With PBEsol, we obtain for neutral Vac_Al (next to 6 Al and 6 Ti) in Ti3Ta3Al2C4 (P3m1) (48-atom cell, from the pure elements) a ΔE_f of 3.22 eV.
Calculations on MnCoSeTe (P3m1) with PBE yield a theoretical VBM–CBM gap of 0.00 eV.
Calculations on Hf_Sc (site 1 of 2) in Sc2InAlN4 (Cm) (25% Hf) with optB88-vdW yield a theoretical widest band gap in the vicinity of the Fermi level of 1.278 eV and a theoretical ε(lowest unoccupied) − ε(highest occupied) of 0.000 eV.
With PBEsol, we obtain for MgZnGeSiN4 (P1) an orientationally averaged effective hole mass (harmonic average) of 1.339 m0 and a ΔH_mix relative to Zn2GeSiN4 (P21) and Mg2GeSiN4 (P21) of -2.635 meV/atom.
With r2SCAN+D3(BJ)-ATM, we obtain for a two-dimensional (2D) nanosheet of TiSnS2Se2 (Pm) (4 layers) (remark: doubtful) a cleaving energy of 0.28 J m-2.
Calculations on Bi_Nb in NbWSe4 (P-3m1) (25% Bi) with LDA yield a DOS near E_F (about ±0.4 eV) of 0.397 states/eV per atom.
With LDA, we obtain for a neutral Ga-on-As antisite (site 1 of 5) in Ga3Al2As5 (R3m) (40-atom cell) a net spin magnetic moment per cell of 0.009 μB and a maximum site-projected spin moment of 0.001 μB.
With PBE+D3(BJ), we obtain for a two-dimensional (2D) nanosheet of TaSe2 (tantalum diselenide) (P6_3/mmc) (4 layers) an average nearest-neighbor distance of 2.594 Å, a separation of the outermost nuclei along the surface normal of 21.97 Å and an average layer spacing d_avg of 6.198 Å.